Computed values

crystal & symmetry & functional & result \\
\hline
CuBi$_3$O$_6$ & P2/m, No. 10 & PBEsol & Voigt–Reuss–Hill shear modulus 35.61 GPa; VRH Young's modulus 95.06 GPa; ν$_{VRH}$ 0.335; polycrystalline longitudinal sound velocity 3.969 km s⁻¹; speed of sound (shear waves, polycrystal) 1.978 km s⁻¹ \\
Sr$_2$PtZn & P4/mmm, No. 123 & PET-OMAD-S (machine-learned potential) & Voigt–Reuss–Hill shear modulus 23.04 GPa; VRH Young's modulus 58.29 GPa; ΔE relative to R3m 160.1 meV per atom; ν$_{VRH}$ 0.265; polycrystalline longitudinal sound velocity 3.195 km s⁻¹; speed of sound (shear waves, polycrystal) 1.807 km s⁻¹ \\
Ga$_5$Al$_3$N$_7$P & P3m1, No. 156 & MACE-MPA-0 (machine-learned potential) & Voigt–Reuss–Hill shear modulus 77.06 GPa; VRH Young's modulus 194.7 GPa; single-crystal elastic constant C11 248.4 GPa; single-crystal elastic constant C12 84.60 GPa; single-crystal elastic constant C13 71.83 GPa; single-crystal elastic constant C33 282.0 GPa \\
CuAg & P6/mmm, No. 191 & PET-OMat-S (machine-learned potential) & Voigt–Reuss–Hill shear modulus 28.15 GPa; VRH Young's modulus 76.32 GPa; single-crystal elastic constant C11 139.9 GPa; single-crystal elastic constant C12 80.86 GPa; single-crystal elastic constant C13 53.00 GPa; single-crystal elastic constant C33 142.0 GPa \\
Ge$_2$Sn$_3$S$_4$Se$_6$ & P3m1, No. 156 & PET-OMat-S+D3(BJ) (machine-learned potential) & Voigt–Reuss–Hill shear modulus 15.77 GPa; VRH Young's modulus 41.10 GPa; single-crystal elastic constant C11 107.7 GPa; single-crystal elastic constant C12 39.88 GPa; single-crystal elastic constant C13 22.77 GPa; single-crystal elastic constant C33 24.02 GPa \\
HgCd$_3$STe$_3$ & R3m, No. 160 & PBEsol & Voigt–Reuss–Hill shear modulus 14.15 GPa; VRH Young's modulus 38.36 GPa; single-crystal elastic constant C11 66.64 GPa; single-crystal elastic constant C12 34.41 GPa; single-crystal elastic constant C13 30.92 GPa; single-crystal elastic constant C33 73.13 GPa \\
Zn2SnTe2Se2 & P2 & PET-MAD-S 1.6 (machine-learned potential) & Voigt–Reuss–Hill shear modulus 21.14 GPa; VRH Young's modulus 53.42 GPa; maximum phonon frequency at Γ (simulation cell) 212.9 1/cm; energy relative to the composition-weighted average of Zn$_2$SnSe$_4$ and Zn$_2$SnTe$_4$ in their P-42m forms 12.78 meV per atom; ν$_{VRH}$ 0.263; polycrystalline longitudinal sound velocity 3.481 km s⁻¹ \\
lanthanum aluminum oxide & P2$_1$/m, No. 11 & r2SCAN & Voigt–Reuss–Hill shear modulus 61.23 GPa; VRH Young's modulus 158.4 GPa; ν$_{VRH}$ 0.293; polycrystalline longitudinal sound velocity 6.428 km s⁻¹; speed of sound (shear waves, polycrystal) 3.477 km s⁻¹ \\
InPS$_3$ & Immm, No. 71 & PET-OMAD-S (machine-learned potential) & Voigt–Reuss–Hill shear modulus 9.84 GPa; VRH Young's modulus 25.11 GPa; ν$_{VRH}$ 0.276; polycrystalline longitudinal sound velocity 3.005 km s⁻¹; speed of sound (shear waves, polycrystal) 1.672 km s⁻¹; elastic Debye temperature θ$_D$ 195.4 K \\
Sr$_2$Cu$_2$HfSe$_5$ & C2/m, No. 12 & MACE-MPA-0 (machine-learned potential) & Voigt–Reuss–Hill shear modulus 23.29 GPa; VRH Young's modulus 59.50 GPa; ν$_{VRH}$ 0.277; polycrystalline longitudinal sound velocity 3.525 km s⁻¹; speed of sound (shear waves, polycrystal) 1.957 km s⁻¹; elastic Debye temperature θ$_D$ 225.3 K \\
Ag$_2$BiSbSe$_4$ & P2/m, No. 10 & MACE-MPA-0 (machine-learned potential) & Voigt–Reuss–Hill shear modulus 15.64 GPa; VRH Young's modulus 42.71 GPa; ν$_{VRH}$ 0.365; polycrystalline longitudinal sound velocity 3.198 km s⁻¹; speed of sound (shear waves, polycrystal) 1.474 km s⁻¹; elastic Debye temperature θ$_D$ 169.4 K \\
YPb$_2$NbO$_6$ & C2/m, No. 12 & SevenNet-0 (machine-learned potential) & Voigt–Reuss–Hill shear modulus 45.53 GPa; VRH Young's modulus 122.1 GPa; ν$_{VRH}$ 0.341; polycrystalline longitudinal sound velocity 4.948 km s⁻¹; speed of sound (shear waves, polycrystal) 2.430 km s⁻¹; elastic Debye temperature θ$_D$ 330.1 K \\
Zr$_2$CO & P4mm, No. 99 & SevenNet-l3i5 (machine-learned potential) & Voigt–Reuss–Hill shear modulus 85.99 GPa; VRH Young's modulus 227.9 GPa; single-crystal elastic constant C11 356.9 GPa; single-crystal elastic constant C12 218.4 GPa; single-crystal elastic constant C13 127.4 GPa; single-crystal elastic constant C33 317.0 GPa \\
Mg$_3$Hg$_2$ZnSe$_6$ & P3m1, No. 156 & PBEsol & Voigt–Reuss–Hill shear modulus 15.58 GPa; VRH Young's modulus 42.39 GPa; single-crystal elastic constant C11 75.76 GPa; single-crystal elastic constant C12 39.48 GPa; single-crystal elastic constant C13 35.58 GPa \\
Ca$_3$CdO$_4$ & Pm-3m, No. 221 & vdW-DF3-opt1 & Voigt–Reuss–Hill shear modulus 74.97 GPa; VRH Young's modulus 186.9 GPa; maximum phonon frequency at Γ (simulation cell) 382.3 1/cm; energy relative to the composition-weighted average of CaO and CdO in their Fm-3m forms -14.35 meV per atom; ν$_{VRH}$ 0.246; polycrystalline longitudinal sound velocity 6.954 km s⁻¹ \\
YZr$_2$Al$_6$ & P6/mmm, No. 191 & MACE-MPA-0 (machine-learned potential) & Voigt–Reuss–Hill shear modulus 71.96 GPa; VRH Young's modulus 172.3 GPa; single-crystal elastic constant C11 188.4 GPa; single-crystal elastic constant C12 43.53 GPa; single-crystal elastic constant C13 60.91 GPa; single-crystal elastic constant C33 147.8 GPa \\